Calculated properties

| Compound | Symmetry | System | Functional | Remark | Result |
|---|---|---|---|---|---|
| diffusive transport of zirconium along the Σ3[11̄0](112) symmetric tilt GB in molybdenum (bcc) | - | - | RPBE | the same calculation in r2SCAN missed its lab check | migration energy of the substitutional zirconium–molybdenum vacancy complex along [11̄0] 1.58 eV; migration energy of the substitutional zirconium–molybdenum vacancy complex along [111̄] 1.63 eV |
| wurtzite ZnO | P63mc | Na on Zn's site next to S on O's site, charge 0, spin 1/2, about C3v symmetry, nucleus: Zn with 4 O at 1.94 to 2.01 Å, 5.04 Å from the atom with the most spin, mean of 3 alike | HSE06 | this charge is never the stable one | quadrupole coupling constant of ⁶⁷Zn 5.39 MHz; η 0.30; integrated spin magnetization in the atom's Voronoi volume 0.002 electrons; l = 0 projected spin population in the atom's PAW sphere -0.001 electrons; atomic d spin population ρd (PAW sphere) 0.002 electrons |
| hydroxylated MgO(111) surface (13.1 bridging OH per nm²) after substitution of 6.6 OH per nm² with Br | - | 0.92 nm² surface cell | r2SCAN+rVV10 | a rebuilt layer, which a real surface needn't reach | initial mean Bader charge of surface Mg later bonded to 1 added Br 1.75 e; final-state mean Bader charge of surface magnesium bonded to 1 added Br 1.74 e; mean Mg–O back-bond length before modification, for back bonds that stay intact, surface Mg bonded to 1 of the added Br 2.072 angstrom; average length of the unbroken Mg–O back bonds after surface modification, for surface Mg atoms with 1 added Br attached 2.044 angstrom |
| clean (111) surface of iridium | - | band of the antisymmetric C-H stretch of CH3 bonded to N (the highest in wavenumber of 3 such; 2 modes per cell) at the reacting site after the step Ti(NMe2)4 → Ti(NMe2)3* + NMe2*, cell area 1.0 nm² | rev-vdW-DF2 | not checked against measurements; the product may have lower forms | IR intensity per cell with the field normal to the surface 0.2 km/mol |
| polar orthorhombic (Pca21) Hf0.5Zr0.5O2 with Pr on 12.5% of the cation sites and compensating vacancies on 3.12% of the O sites | - | stress-free, one quasi-random Hf14Zr14Pr4O62 cell, single domain, axis 1 the long one and 3 along the polarization as counted from fluorite | HSE06 | not checked against measurements | stiffness coefficient C44 76 GPa; stiffness coefficient C55 55 GPa; stiffness coefficient C66 93 GPa |
| wurtzite AlN | - | substitutional carbon impurity at the nitrogen site complexed with a substitutional hafnium impurity at the aluminum site, charge 0, atom: Al with 3 N at 1.90 to 1.91 Å and 1 C at 1.92 Å, 1.9 Å from the defect | HSE06 ΔSCF on r2SCAN geometries | such values missed their lab check, which had only other elements | Al 2p core-level shift (CLS) referenced to the ideal bulk crystal -0.59 eV |
| the gas-phase protolysis Ir(NH2)F5 + NH3 → Ir(NH2)2F4 + HF | - | - | ωB97M-V on a saddle from the learned potential OrbMol-v2 | not checked against measurements; DFT didn't confirm this saddle; strong spin-orbit coupling is left out | transition-state electronic energy relative to the separated reactants (quartet path, step 1 of 2) 69.9 kJ/mol; transition-state electronic energy relative to the separated reactants (quartet path, step 2 of 2) -20.8 kJ/mol |
| Al | Fm3̄m, no. 225 | Zr_Al at the 1/2⟨110⟩ edge dislocation, b = 1/2⟨110⟩, ξ ∥ ⟨112⟩, (111) glide plane, defect repeated periodically every 9.8 Å along the line | r2SCAN on PBEsol geometries | this method missed its lab check | defect–dislocation binding energy, positive for attraction 0.40 eV |
| NH₂/NH-terminated a-Si₃N₄ with 6.9 HF/nm² adsorbed (rearranged structure) | - | 1.16 nm² surface cell | r2SCAN+rVV10 | a rebuilt layer, which a real surface needn't reach; from a provisional projection; one patch of a glass that a learned potential made; the starting surface has a lower form | average ICOHP of the intact N–Si back bonds before surface modification (lifted surface N bonded to 2 added H) -7.25 eV; mean ICOHP after surface treatment for the intact nitrogen–silicon back bonds of a lifted surface N attached to 2 added H -8.80 eV |
| monoclinic Ga₂O₃ | - | substitutional calcium impurity at the gallium site complexed with a substitutional lithium impurity at the gallium site, charge 0, spin 1/2, on the Ga site with 4 O at a mean 1.84 Å and the Ga site with 6 O at a mean 2.00 Å, about C1 symmetry, nucleus: Ga with 6 O at 1.92 to 2.18 Å, 2.18 Å from the atom with the most spin | HSE06 | the isotropic part lacks core polarization | gallium-69 hyperfine parameter along the principal axis of weakest coupling -14.0 MHz; middle principal value of A(⁶⁹Ga) by magnitude -16.9 MHz; largest-magnitude principal value of the ⁶⁹Ga hyperfine tensor -16.9 MHz |
| gas-phase ligand exchange between TiH₃Br and SiH₄ to form TiH₄ and SiH₃Br | - | - | ωB97X-D3(BJ) | - | entropy change of the reaction at 298 K and 1 bar -1.6 J/(mol K); change in zero-point energy on reaction -3.8 kJ mol⁻¹ |
| the reaction N2H4* → 2 NH2* on Rh(211) precovered with 1.7 (EtCp) per nm² | - | 1.78 nm² cell | RPBE//rev-vdW-DF2 | - | activation barrier relative to the adsorbed reactant 0.18 eV; reverse Ea relative to isolated adsorbed products 2.45 eV |
| added Mo atom in a-SiCN:H (H content 21 at.%) | - | ensemble mean over amorphous models, lowest-energy site in each | r2SCAN+rVV10 on r2SCAN geometries | not checked against measurements; the glass is a bond-switching model; the guest binds to a flaw of the glass in some cells; inside a band | charge-state transition level (+3/+4) referenced to the VBM -0.98 eV |
| fluorinated bixbyite In2O3(111), with 3.4 F per nm² | - | reaction In* + 3 F* + 2 PEt3(g) → In vacancy + InF3(PEt3)2(g) at a top In atom (originally bonded to 3 O and 3 F), 1.78 nm² cell | r2SCAN+rVV10 | not checked against measurements | overall reaction energy, normalized per atom removed 3.50 eV |
| F at the coincidence interface of Cu(111) with Ti(0001) | - | one solute atom per 0.66 nm², matched at 4:3 surface cells, rotated by 30°, Ti strained by -0.6% and -0.6% | RPBE | the same calculation in r2SCAN missed its lab check; an idealized interface, with no sites tried inside the Ti; the conductor would break within itself first | solute-induced change in the work of separation per solute atom in the Rice-Wang model, solute on the Ti side after fracture (negative = embrittling) -2.46 eV |
| β-Ga₂O₃:Lu (C2/m) with [Lu] = 1.6×10²¹ cm⁻³ (4.17% of the Ga sites) | - | ordered neutral dopants, site CN = 6 (O neighbors), undoped-host lattice (r2SCAN), site sym. m, w/o SOC | LAK on r2SCAN geometries | the same calculation in HSE06 missed its lab check | calculated doping-induced band gap change between the host-like band edges 0.157 eV |
| Al1 N2 Ti1 | I4₁/amd, no. 141 | iodine at an interstitial site, I_N plus the kicked-out N atom, p_HI = p_H₂ = 1 bar, competing compounds not considered | r2SCAN+rVV10 on rescaled r2SCAN geometries | not checked against measurements; the small cell strains the interstitial, raising its energy | log₁₀ ceq (dissolved I atoms per host atom, T = 100 °C) -202.2; log₁₀ ceq (dissolved I atoms per host atom, T = 400 °C) -114.6; log₁₀ ceq (dissolved I atoms per host atom, T = 800 °C) -73.9 |
| gaseous Mo(PMe3) | - | name: (trimethylphosphine)molybdenum | ωB97M-V//ωB97X-D3(BJ) | not checked against measurements | VDE (fragmented anion, loosely held together) 0.84 eV |
| RuCpEt(CO)2 adsorbed on bare Cu(111) | - | molecular adsorption, coverage 1.14 nm⁻² | rev-vdW-DF2 | - | shortest C(adsorbate)-Cu(surface) bond length 2.04 angstrom |
| aluminum-doped wurtzite Zn₀.₆₇Mg₀.₃₃O (4.17% of the cation sites) with 2.08% compensating cation vacancies | - | stress-free, single Zn₂₉Mg₁₆Al₂O₄₈ special quasirandom structure, collective polarization reversal through the hexagonal-BN-like intermediate | HSE06 on r2SCAN+rVV10 geometries | not checked against measurements | polarization switching barrier 57.7 meV per formula unit |
| H_i defect in amorphous Sn-Zn oxide, cation ratio Sn:Zn = 1:2 | - | mean over sites, EF = E_CBM, vs. ½H₂ | HSE06 | a learned potential made the glass; not checked against measurements | formation energy in charge state +1 -0.72 eV |
| pristine TiN (100) facet | - | S atom (bonded to 2 O, and to Ti of the surface) of intact adsorbed SO2, adsorbate coverage of 0.86 per nm² | RPBE ΔSCF on r2SCAN+rVV10 geometries | its lab check passed, but had no case like this | S 2p3/2 core-level binding energy (CLBE, Fermi-level reference, aligned to one measured peak) 164.47 eV |
| MoSi2 | I4/mmm | Ga migration by the vacancy mechanism, on Si's site, paired with a vacancy of Si, rich limits set by the pure elements or spontaneous vacancies, ignoring other compounds | optB86b-vdW on r2SCAN geometries | the same calculation in r2SCAN missed its lab check; may not be converged with the cell's size; diffusion in real samples may be far faster | diffusion activation energy at the equilibrium vacancy concentration under Mo-rich conditions 2.26 eV; diffusion activation energy at the equilibrium vacancy concentration under Si-rich conditions 2.95 eV |
| amorphous In-Zn-O with In:Zn = 1:1 | - | O atom (bonded to 3 In and 1 Zn; 3.93 Å from the defect) at interstitial H (charge -1; as H on metal; nearest metals In at 1.8 Å, In at 1.9 Å, Zn at 2.9 Å, Zn at 3.0 Å and Zn at 3.2 Å) | r2SCAN | not checked against measurements; a learned potential made the glass; usually not the lowest form at this charge; without the cell's charged background, about 0.2 eV higher per unit of positive charge; with the core hole its sign may differ | initial-state O 1s core-level shift (CLS) from the mean O binding energy in the defect-free film 0.14 eV; O 1s binding energy shift in the initial-state approximation, relative to the same atom without the defect -0.12 eV |
| a single Mo adatom on monolayer WS2 under 3% of biaxial tension | - | - | PBEsol | the same calculation in r2SCAN+rVV10 missed its lab check on metal adatoms; the adatom is metastable, as it's lower once it enters or rearranges the surface | E_ads (vs. isolated atom, negative = bound) -2.752 eV |
| chlorinated α-Al₂O₃(0001) bearing 5.1 nm⁻² terminal Cl and 5.1 nm⁻² bridging OH | - | reaction O-H* + ZrCl4 → O-ZrCl3* + HCl (first ligand exchange), 1.37 nm² supercell | transition-state theory on r2SCAN+rVV10 | this method missed its lab check on barriers | log10 of the reaction rate per free site (s⁻¹) from the gas phase at 1 Torr and 100 °C -20.5; log10 of the reaction rate per free site (s⁻¹) from the gas phase at 1 Torr and 200 °C -16.1; log10 of the reaction rate per free site (s⁻¹) from the gas phase at 1 Torr and 300 °C -13.2; log10 of the reaction rate per free site (s⁻¹) from the gas phase at 1 Torr and 400 °C -11.1; log10 of the first-order rate constant in s⁻¹ for barrier crossing from the adsorbed state at 100 °C -13.0; log10 of the first-order rate constant in s⁻¹ for barrier crossing from the adsorbed state at 200 °C -7.7 |
| a-InGaZnO₄ with OH (reconstructed) + 0.9 HCl nm⁻² | - | recoil ejection of InCl from the surface, single-trajectory MD, 10.08 eV recoil of the whole InCl group along the outward surface normal, 5 In-O bonds to the surface, In 1.94 Å below the highest atom, 1.16 nm² cell, 0 K, departing fragment including ligands taken along by the kicked atoms and excluding any that broke off | r2SCAN molecular dynamics | may be off, as the trajectory didn't conserve energy well; a learned potential made the glass | maximum decelerating force on the outgoing fragment 3.61 eV/Å; rise of the departing fragment at the greatest force 0.67 angstrom |
| amorphous In-Ga-Zn-O (In:Ga:Zn = 1:1:2) | - | O atom (of those within 4 Å) whose 1s level changes most at an O vacancy (charge 0) | LAK with a full core hole on r2SCAN geometries | such values missed their lab check; a learned potential made the glass; some sites may ionize in a larger cell; some sites aren't minima in HSE06; some sites include a lasting rearrangement of the glass | ⟨E_onset⟩ of the O K edge (mean of 32 sites, σ_abs = 0.25 Mb, broadening 1 eV, aligned to exp. ZnO peak) 531.83 eV; minimum O K-edge absorption onset over 32 sites (cross-section threshold 0.25 Mb, 1 eV broadening, calibrated to the measured ZnO peak) 530.74 eV; O K-edge onset (σ = 0.25 Mb, 1 eV broadening, calibrated to expt. ZnO peak, max. of 32 sites) 532.65 eV; SD (1σ) of the O K-edge XANES onset energy over 32 sites 0.44 eV; O K-edge absorption onset averaged over the 4 sites bonded to 2 Ga and 1 Zn (0.25 Mb threshold, 1 eV broadening, calibrated to the measured ZnO peak) 532.20 eV; O K-edge absorption onset averaged over the 3 sites bonded to 1 Ga and 3 Zn (0.25 Mb threshold, 1 eV broadening, calibrated to the measured ZnO peak) 532.27 eV |
| amorphous In-Ga-O with In:Ga = 1:2 | - | O atom (bonded to 3 Ga; 3.08 Å from the defect) at an O vacancy holding one H (charge -1; as H on metal; the missing O was bonded to 3 Ga; nearest metals Ga at 1.9 Å, Ga at 2.1 Å, Ga at 2.4 Å, Ga at 2.7 Å and Ga at 3.4 Å) | LAK on r2SCAN geometries | such values missed their lab check; a learned potential made the glass; it may ionize in a larger cell; metals trap two of the electrons, and in HSE06 such forms are almost never as stable as charge +1 | oxygen-17 quadrupolar coupling C_Q 4.71 MHz |
| Na/Pt(100) (single adatom) | - | - | RPBE | the same calculation in r2SCAN+rVV10 missed its lab check on metal adatoms | E_ads (vs. isolated atom, negative = bound) -2.764 eV |
| Nb-doped 2H-MoTe₂ (P63/mmc) with 4.17% of Mo sites substituted (5.4×10²⁰ cm⁻³) | - | layered bulk crystal, periodic neutral dopants, pristine r2SCAN+rVV10 cell, no SOC | r2SCAN on r2SCAN+rVV10 geometries | the same calculation in HSE06 missed its lab check | Drude optical mass parallel to c for the rigid valence bands of the undoped host with the same number of holes 2.08 m_e; optical mass m*_opt normal to c (undoped host, rigid bands, same hole concentration) 1.04 m_e |
| pristine (001) facet of C54-type TiSi₂ | - | C atom (bonded to 3 H and C; one of 8 alike) of intact adsorbed Ta(NtBu)(NEt2)3, adsorbate coverage of 0.64 per nm² | r2SCAN+rVV10 | the thin slab distorts; the surface is metastable, as it has a lower form; partly dissociated, with a bond stretched by over 18%; at best metastable, as a reacted form is lower; a bond of the surface opens | C–H bond length 1.09 angstrom; d_C-C 1.53 angstrom; height z (z = 0 at the top heavy atom of the adsorbate-free surface) 4.8 angstrom |